Simulation summary

ScIrZn2 [Pmmn, orthorhombic] by r2SCAN → average QTAIM atomic volume of Sc 10.0 Å^3, average QTAIM atomic volume of Ir 23.2 Å^3, average QTAIM atomic volume of Zn 13.9 Å^3
Hf2NiPt [Amm2, orthorhombic] by r2SCAN → average QTAIM atomic volume of Hf 13.8 Å^3, average QTAIM atomic volume of Ni 18.1 Å^3, average QTAIM atomic volume of Pt 24.1 Å^3
KAgTeF6 [P3, trigonal] by r2SCAN → average QTAIM atomic volume of K 18.2 Å^3, average QTAIM atomic volume of Ag 22.7 Å^3, average QTAIM atomic volume of Te 13.9 Å^3, average QTAIM atomic volume of F 14.2 Å^3
HfVAl [Amm2, orthorhombic] by r2SCAN → average QTAIM atomic volume of Hf 17.1 Å^3, average QTAIM atomic volume of V 16.2 Å^3, average QTAIM atomic volume of Al 18.2 Å^3
Ni12ZnB5 [Immm, orthorhombic] by r2SCAN → average QTAIM atomic volume of Ni 10.0 Å^3, average QTAIM atomic volume of Zn 10.3 Å^3, average QTAIM atomic volume of B 6.8 Å^3
Cs2Mg3S4 [Ibam, orthorhombic] by r2SCAN+rVV10 → average QTAIM atomic volume of Cs 36.5 Å^3, average QTAIM atomic volume of Mg 6.2 Å^3, average QTAIM atomic volume of S 39.1 Å^3
Mg6CoTe2 [P-62m] by r2SCAN → average QTAIM atomic volume of Mg 8.0 Å^3, average QTAIM atomic volume of Co 54.1 Å^3, average QTAIM atomic volume of Te 49.2 Å^3
HfPdPtAl [F-43m, cubic] by r2SCAN → average QTAIM atomic volume of Hf 12.3 Å^3, average QTAIM atomic volume of Pd 19.7 Å^3, average QTAIM atomic volume of Pt 25.1 Å^3, average QTAIM atomic volume of Al 8.3 Å^3
K2AgPdF6 [Fm-3m, cubic] by r2SCAN → average QTAIM atomic volume of K 20.5 Å^3, average QTAIM atomic volume of Ag 15.7 Å^3, average QTAIM atomic volume of Pd 12.7 Å^3, average QTAIM atomic volume of F 15.0 Å^3
AuZn2 [I4/mmm, tetragonal] by r2SCAN → average QTAIM atomic volume of Au 20.8 Å^3, average QTAIM atomic volume of Zn 12.5 Å^3
Rb2MoF7 [Pmn21] by r2SCAN+U → average QTAIM atomic volume of Rb 25.7 Å^3, average QTAIM atomic volume of Mo 9.0 Å^3, average QTAIM atomic volume of F 15.5 Å^3
Mo4InAlC2 [P-6m2, hexagonal] by r2SCAN → average QTAIM atomic volume of Mo 15.2 Å^3, average QTAIM atomic volume of In 19.4 Å^3, average QTAIM atomic volume of Al 12.4 Å^3, average QTAIM atomic volume of C 9.2 Å^3
Ca4In3Ge4 [C2/m, monoclinic] by r2SCAN → average QTAIM atomic volume of Ca 14.9 Å^3, average QTAIM atomic volume of In 28.3 Å^3, average QTAIM atomic volume of Ge 30.9 Å^3
Ca3AgAl3Si2 [P-62m, hexagonal] by r2SCAN → average QTAIM atomic volume of Ca 13.6 Å^3, average QTAIM atomic volume of Ag 30.0 Å^3, average QTAIM atomic volume of Al 15.6 Å^3, average QTAIM atomic volume of Si 33.8 Å^3
Sc5Ni2Si [I4/mcm, tetragonal] by r2SCAN → average QTAIM atomic volume of Sc 12.9 Å^3, average QTAIM atomic volume of Ni 24.3 Å^3, average QTAIM atomic volume of Si 33.5 Å^3
AuZn2Ga [P21/m, monoclinic] by r2SCAN → average QTAIM atomic volume of Au 21.8 Å^3, average QTAIM atomic volume of Zn 14.4 Å^3, average QTAIM atomic volume of Ga 15.9 Å^3
LiSrMnCl6 [C2, monoclinic] by r2SCAN+U+rVV10 → average QTAIM atomic volume of Li 3.5 Å^3, average QTAIM atomic volume of Sr 19.2 Å^3, average QTAIM atomic volume of Mn 9.5 Å^3, average QTAIM atomic volume of Cl 30.9 Å^3
In2Ga [I4/mcm, tetragonal] by r2SCAN → average QTAIM atomic volume of In 25.5 Å^3, average QTAIM atomic volume of Ga 20.4 Å^3
Ca3La2Au4 [P21/c, monoclinic] by r2SCAN → average QTAIM atomic volume of Ca 14.6 Å^3, average QTAIM atomic volume of La 25.3 Å^3, average QTAIM atomic volume of Au 37.0 Å^3
ZrNi2Zn20 [Fd-3m] by r2SCAN → average QTAIM atomic volume of Zr 15.3 Å^3, average QTAIM atomic volume of Ni 12.6 Å^3, average QTAIM atomic volume of Zn 14.1 Å^3
LiTlTcF6 [P-31c] by r2SCAN → average QTAIM atomic volume of Li 3.0 Å^3, average QTAIM atomic volume of Tl 31.9 Å^3, average QTAIM atomic volume of Tc 10.5 Å^3, average QTAIM atomic volume of F 15.7 Å^3
WPd6Cu [P4/mmm, tetragonal] by r2SCAN → average QTAIM atomic volume of W 13.7 Å^3, average QTAIM atomic volume of Pd 15.1 Å^3, average QTAIM atomic volume of Cu 11.7 Å^3
Sc4NiGa12 [Im-3m] by r2SCAN → average QTAIM atomic volume of Sc 11.6 Å^3, average QTAIM atomic volume of Ni 14.4 Å^3, average QTAIM atomic volume of Ga 18.4 Å^3
Y6NiTe5 [C2/m, monoclinic] by r2SCAN+rVV10 → average QTAIM atomic volume of Y 17.2 Å^3, average QTAIM atomic volume of Ni 33.3 Å^3, average QTAIM atomic volume of Te 41.2 Å^3
C30H24N4O2 [P1] by r2SCAN+rVV10 → average QTAIM atomic volume of C 10.1 Å^3, average QTAIM atomic volume of H 6.2 Å^3, average QTAIM atomic volume of O 17.5 Å^3, average QTAIM atomic volume of N 13.7 Å^3
La2ZnGa10 [I4/mmm, tetragonal] by r2SCAN → average QTAIM atomic volume of La 23.4 Å^3, average QTAIM atomic volume of Zn 15.3 Å^3, average QTAIM atomic volume of Ga 19.5 Å^3
FeAl2 [Fd-3m, cubic] by r2SCAN → average QTAIM atomic volume of Fe 23.2 Å^3, average QTAIM atomic volume of Al 8.9 Å^3
Au5Sb4 [I4/m, tetragonal] by r2SCAN+rVV10 → average QTAIM atomic volume of Au 26.1 Å^3, average QTAIM atomic volume of Sb 21.8 Å^3
SrPd4Bi [F-43m, cubic] by r2SCAN → average QTAIM atomic volume of Sr 16.6 Å^3, average QTAIM atomic volume of Pd 18.7 Å^3, average QTAIM atomic volume of Bi 25.2 Å^3
KPdCl3 [C2/m] by r2SCAN+rVV10 → average QTAIM atomic volume of K 21.2 Å^3, average QTAIM atomic volume of Pd 22.9 Å^3, average QTAIM atomic volume of Cl 31.5 Å^3
Sr5SiO4Br6 [C2/c, monoclinic] by r2SCAN → average QTAIM atomic volume of Sr 18.7 Å^3, average QTAIM atomic volume of Si 2.9 Å^3, average QTAIM atomic volume of O 17.1 Å^3, average QTAIM atomic volume of Br 36.7 Å^3
Tb3Ni13B2 [P6/mmm] by r2SCAN → average QTAIM atomic volume of Tb 15.3 Å^3, average QTAIM atomic volume of Ni 12.6 Å^3, average QTAIM atomic volume of B 7.7 Å^3